Q: What does r2SCAN give for CdRh2O4 in I4_1/amd (on the lattice of MgRh2O4)?
A: The mean NN distance is 2.019 Å and the ⟨d⟩ from the Cd site to its 4 NNs is 2.097 Å.

Q: What does PBE give for Pt2GeNi in Pmn21 (on the lattice of Pt2GeSi)?
A: The mean NN distance is 2.530 Å and the ⟨d⟩ from the Ni site to its 6 NNs is 2.603 Å.

Q: What does PBEsol give for a nanosheet of TiPbPBr?
A: The mean NN distance is 2.535 Å, the vertical distance between the top and bottom atoms is 6.234 Å, the cell length a is 3.438 Å, the b-axis lattice constant is 6.676 Å and the ⟨d⟩ from the Ti site to its 5 NNs is 2.504 Å.

Q: What does PBEsol give for α-Si3N4 in P31c (-1.5% biaxial strain in the (10-10) plane, other dimensions held)?
A: The mean NN distance is 1.715 Å, the shortest Si–X distance (X in the first shell) is 1.706 Å and the longest Si–X distance (X = first-shell neighbor) is 1.737 Å.

Q: What does PBE give for a nanosheet of CdO (+2.4% biaxial strain in its plane)?
A: The mean NN distance is 2.293 Å, the vertical distance between the top and bottom atoms is 0.000 Å, the shortest Cd–X distance (X in the first shell) is 2.293 Å and the longest Cd–X distance (X = first-shell neighbor) is 2.293 Å.

Q: What does r2SCAN+D3(BJ) give for W2Hf2S7Se in Pm (on the lattice of W2Mo2S7Se)?
A: The mean NN distance is 2.421 Å and the ⟨d⟩ from the Hf site to its 6 NNs is 2.497 Å.

Task: estimate the PBEsol result for a nanosheet of HfTaSn2S8 (+1.5% biaxial strain in its plane).
Answer: mean NN distance 2.511 Å, vertical distance between the top and bottom atoms 2.973 Å, shortest Hf–X distance (X in the first shell) 2.537 Å and longest Hf–X distance (X = first-shell neighbor) 2.578 Å

Q: What does PBEsol give for Pb4SSe3 in P4/mmm (-4.5% uniaxial strain along [001], other dimensions held)?
A: The mean NN distance is 2.882 Å, the shortest Pb–X distance (X in the first shell) is 2.840 Å and the longest Pb–X distance (X = first-shell neighbor) is 3.026 Å.

Task: estimate the PBE result for Cd2MgZnS2Se2 in Fmm2 (-2.4% uniaxial strain along [010], other dimensions held).
Answer: mean NN distance 2.455 Å, shortest Se–X distance (X in the first shell) 2.462 Å and longest Se–X distance (X = first-shell neighbor) 2.639 Å

Q: What does PBE give for Ba3SrBi2 in Immm (+1.5% biaxial strain in the (010) plane, other dimensions held)?
A: The mean NN distance is 3.674 Å, the shortest Ba–X distance (X in the first shell) is 3.656 Å and the longest Ba–X distance (X = first-shell neighbor) is 4.711 Å.

Task: estimate the PBEsol result for CdMg2ZnO4 in Pm (+2.25% shear strain between [010] and [001]).
Answer: mean NN distance 1.989 Å, shortest O–X distance (X in the first shell) 1.929 Å and longest O–X distance (X = first-shell neighbor) 2.213 Å

Task: estimate the PBEsol result for LiGaGe in P63mc (+2% biaxial strain in the (0001) plane, other dimensions held).
Answer: mean NN distance 2.650 Å, shortest Ga–X distance (X in the first shell) 2.586 Å and longest Ga–X distance (X = first-shell neighbor) 2.817 Å

Task: estimate the PBEsol result for cubic LaAlO3 in Pm-3m (+2.4% biaxial strain in the (111) plane, other dimensions held).
Answer: mean NN distance 2.070 Å, shortest O–X distance (X in the first shell) 1.916 Å and longest O–X distance (X = first-shell neighbor) 1.916 Å

Task: estimate the r2SCAN result for Pb3Ti2SnO9 in Cm (+3% shear strain between [001] and [010]).
Answer: mean NN distance 2.028 Å, shortest Pb–X distance (X in the first shell) 2.448 Å and longest Pb–X distance (X = first-shell neighbor) 3.078 Å

Q: What does PBEsol give for BaPbZrHfO6 in Pmmm (on the lattice of BaPbZrTiO6)?
A: The mean NN distance is 2.190 Å and the ⟨d⟩ from the Hf site to its 6 NNs is 2.024 Å.

Task: estimate the r2SCAN result for Hf2Nb2Mo2C5 in Cm (+1.6% biaxial strain in the (001) plane, other dimensions held).
Answer: mean NN distance 2.127 Å, shortest Nb–X distance (X in the first shell) 2.103 Å and longest Nb–X distance (X = first-shell neighbor) 2.340 Å

Task: estimate the PBE result for MnFe2Pd in P-6m2 (on the lattice of MnFe2Co).
Answer: mean NN distance 2.365 Å and ⟨d⟩ from the Pd site to its 12 NNs 2.529 Å

Q: What does PBE give for Zn5Se4Te in I-4m2 (+2% biaxial strain in the (100) plane, other dimensions held)?
A: The mean NN distance is 2.539 Å, the shortest Te–X distance (X in the first shell) is 2.657 Å and the longest Te–X distance (X = first-shell neighbor) is 2.669 Å.

Task: estimate the PBE result for a nanosheet of InAl2GaSe6 (+1.2% biaxial strain in its plane).
Answer: mean NN distance 2.463 Å, vertical distance between the top and bottom atoms 6.191 Å, shortest In–X distance (X in the first shell) 2.679 Å and longest In–X distance (X = first-shell neighbor) 2.758 Å

Task: estimate the PBE result for CoNi2Cu3 in Pmmm (-3% uniaxial strain along [010], other dimensions held).
Answer: mean NN distance 2.472 Å, shortest Cu–X distance (X in the first shell) 2.497 Å and longest Cu–X distance (X = first-shell neighbor) 2.605 Å

Q: What does PBE give for TaCo2 in Fd-3m (on the lattice of TaRu2)?
A: The mean NN distance is 2.692 Å and the ⟨d⟩ from the Co site to its 6 NNs is 2.546 Å.

Q: What does PBEsol give for ScGaAlN3 in I4mm (on the lattice of ScInAlN3)?
A: The mean NN distance is 2.080 Å and the ⟨d⟩ from the Ga site to its 6 NNs is 2.223 Å.

Q: What does PBE give for cubic perovskite BaRuO3 in Pm-3m (on the lattice of SrRuO3)?
A: The mean NN distance is 2.151 Å and the ⟨d⟩ from the Ba site to its 12 NNs is 2.809 Å.

Q: What does PBEsol give for Pt2NiPdGe2Si2 in Pm (+6.75% shear strain between [100] and [001])?
A: The mean NN distance is 2.392 Å, the shortest Ge–X distance (X in the first shell) is 2.365 Å and the longest Ge–X distance (X = first-shell neighbor) is 2.655 Å.

Q: What does PBEsol give for BaSeO3 in P21/m (on the lattice of SrSeO3)?
A: The mean NN distance is 1.883 Å and the ⟨d⟩ from the Ba site to its 7 NNs is 2.668 Å.

Task: estimate the PBEsol result for a nanosheet of WMoTe4 (+1% biaxial strain in its plane).
Answer: mean NN distance 2.725 Å, vertical distance between the top and bottom atoms 4.109 Å, shortest W–X distance (X in the first shell) 2.685 Å and longest W–X distance (X = first-shell neighbor) 2.858 Å

Q: What does PBEsol give for a nanosheet of CuO (on the lattice of SnO)?
A: The mean NN distance is 1.911 Å, the vertical distance between the top and bottom atoms is 0.548 Å and the ⟨d⟩ from the Cu site to its 4 NNs is 1.911 Å.

Q: What does PBE give for AgCuAl in Imm2 (on the lattice of NiCuAl)?
A: The mean NN distance is 2.495 Å and the ⟨d⟩ from the Ag site to its 12 NNs is 2.610 Å.

Task: estimate the PBEsol result for a nanosheet of GaSbSeTe2.
Answer: mean NN distance 2.806 Å, vertical distance between the top and bottom atoms 6.888 Å, cell length a 3.946 Å, b-axis lattice constant 7.029 Å and ⟨d⟩ from the Ga site to its 6 NNs 2.807 Å

Task: estimate the PBEsol result for NaYPb2O6 in P4/mmm (on the lattice of NaYSn2O6).
Answer: mean NN distance 2.161 Å and ⟨d⟩ from the Pb site to its 6 NNs 2.042 Å

Q: What does r2SCAN give for trigonal K2GeF6 (on the lattice of K2IrF6)?
A: The mean NN distance is 2.048 Å and the ⟨d⟩ from the Ge site to its 6 NNs is 1.810 Å.

Q: What does PBEsol give for Ruddlesden–Popper Li2La2Ti3O10 (+2% biaxial strain in the (110) plane, other dimensions held)?
A: The mean NN distance is 1.995 Å, the shortest Ti–X distance (X in the first shell) is 1.785 Å and the longest Ti–X distance (X = first-shell neighbor) is 1.979 Å.